Computed values

When polar Pca2₁ Hf₀.₅Zr₀.₅O₂ containing Sr on 3.12% of cation sites together with compensating O-site vacancies on 1.56% of O sites (polar-phase (001) in-plane lattice, ε_∥ = -1%, this phase in its lowest-energy epitaxial orientation, single quasirandom Zr₁₆Hf₁₅SrO₆₃ supercell) is calculated with r2SCAN+rVV10, the average effective coordination number of O is 3.4 and the mean O bond length is 2.129 Å.